Simulation summary

At the PBEsol level, BeTlCl3 (#12) shows a formation enthalpy of -1.3 eV atom⁻¹.